{"compound": "MoS4Ta", "space_group": "Pm, #6", "system": "+1.2% (001) biaxial strain", "method": "PBE+D3(BJ)", "distance from molybdenum to the furthest atom in its first coordination sphere [Å]": 2.429, "strain perpendicular to the (001) plane [%]": -0.422}
{"compound": "ClSbTa", "space_group": "P3m1, #156", "method": "DFT (LDA)", "DOS within ~0.2 eV of E_F [states/eV per atom]": 0.436, "average v_F [10⁵ m/s]": 5.210}
{"compound": "D022 Pd3Ta", "method": "PBE+SOC", "DOS within ~0.2 eV of E_F [states/eV per atom]": 0.356, "average v_F [10⁵ m/s]": 5.270}
{"compound": "CaCN2", "space_group": "R-3m", "system": "+3% shear strain between [0001] and [1-100]", "method": "PET-OMAD-S (machine-learned potential)", "E_strained − E_unstrained [meV per atom]": 0.278, "shear stress [GPa]": 0.210}